| Crystal | Case | Theory | Shortest distance from the molecule's Cl to the surface's Ti [Å] | Shortest distance from the molecule's Mo to an inhibitor's N [Å] | Shortest distance from the molecule's O to the surface's Ti [Å] | Height of the precursor's Mo above the undisturbed layer's top heavy atom [Å] | Net Bader charge of the adsorbed molecule [e] |
|---|---|---|---|---|---|---|---|
| bare TiN(100) | MoO2Cl2 adsorbed on a full inhibitor layer of pyrrole (bound by pyrrole → C4H4N* + ½ H2; 3.9 per nm²), less one molecule per cell,, 1.78 nm² cell | r2SCAN+rVV10 | 2.52 | 2.15 | 1.84 | -1.5 | -0.70 |